DFT results

1. Ga₅As₄Sb (112̄0) (space group No. 160), film thickness 6.2 Å: DFT-PBE calculated band gap 0.31 eV
2. lanthanum yttrium niobium oxide La₂YNbO₇ (space group No. 40): DFT-PBEsol (remark: doubtful: the cell and its end members may not have kept one structure) formation energy referenced to the Cmcm phases of La₃NbO₇ and Y₃NbO₇ -13.91 meV/atom
3. Ni-Sn compound Ni₃Sn₂ (space group No. 62), (0 0 1) facet, film thickness 4.1 Å: PW91 (remark: doubtful: it includes the strain energy of another functional's geometry) E_surf 1.29 J/m2
4. MgCd₄STe₄ (0 1 0) (space group No. 8), film thickness 6.9 Å: MACE-MPA-0 (machine-learned potential) E_surf 0.22 J/m2
5. rock-salt hafnium nitride: DFT-r2SCAN (remark: doubtful: it includes the strain energy of another functional's geometry) formation energy per atom -1.98 eV/atom [measured: formation enthalpy -88.2 kcal/mol (B1, 298 K)]
6. rock-salt strontium oxide (0 0 1) (space group No. 225), film thickness 15.6 Å: WC E_surf 0.56 J/m2
7. zinc-blende GaP (space group F-43m), (110) surface, 9.6 Å film: revPBE EA 4.16 eV [measured: electron affinity 3.45 eV (single crystal, (110) face, cleaved surface, approximate preliminary value, photoemission)]
8. Cu₃PS₄ (copper thiophosphate) (space group No. 31), neutral copper on the sulfur site (site 1 of 3), supercell size: 32 atoms, reference: pure elements: TPSS (remark: doubtful: it includes the strain energy of another functional's geometry) ΔE_f 2.97 eV